Task: estimate the r2SCAN+U and HSE06 result for trigonal InCoAgF6 (No. 163).
Answer: static dielectric constant 6.0

Task: estimate the r2SCAN+U and HSE06 result for tetragonal NiAsO4 (No. 109).
Answer: static dielectric constant 21.1

Task: estimate the DFT (r2SCAN) result for LaSeF (P-6m2).
Answer: static dielectric constant 17.3

Q: What does r2SCAN and r2SCAN+rVV10 give for triclinic In2SiSeS2 (No. 2)?
A: The static dielectric constant is 45.0.

Task: estimate the r2SCAN and r2SCAN+rVV10 result for SrAgSbTe3 (P21/m).
Answer: static dielectric constant 45.6

Q: What does r2SCAN and r2SCAN+rVV10 give for orthorhombic Al2Ca5Sb6 (No. 55)?
A: The static dielectric constant is 17.8.

Q: What does r2SCAN and r2SCAN+rVV10 give for tetragonal SnGa4Sb2Se (No. 121)?
A: The static dielectric constant is 18.1.

Q: What does r2SCAN and r2SCAN+rVV10 give for SrY2Te4 (P2/m)?
A: The static dielectric constant is 13.5.

Task: estimate the r2SCAN and r2SCAN+rVV10 result for monoclinic Be2MgTe3 (No. 9).
Answer: static dielectric constant 8.2

Q: What does DFT (r2SCAN) give for SrZrN2 (P4/nmm)?
A: The static dielectric constant is 26.7.

Q: What does DFT (r2SCAN) give for tetragonal Tb2O2Te (No. 139)?
A: The static dielectric constant is 21.7.

Q: What does r2SCAN and r2SCAN+rVV10 give for tetragonal ordered SrTe0.2Se0.8 (No. 87)?
A: The static dielectric constant is 10.5.

Task: estimate the DFT (r2SCAN) result for monoclinic BeHoKF6 (No. 11).
Answer: static dielectric constant 7.0

Q: What does PBEsol+U give for orthorhombic VLuO3 (No. 62)?
A: The static dielectric constant is 18.7.

Q: What does r2SCAN and r2SCAN+rVV10 give for orthorhombic CdBa2As2 (No. 36)?
A: The static dielectric constant is 17.1.

Task: estimate the r2SCAN and r2SCAN+rVV10 result for monoclinic Pb3O6S (No. 11).
Answer: static dielectric constant 19.5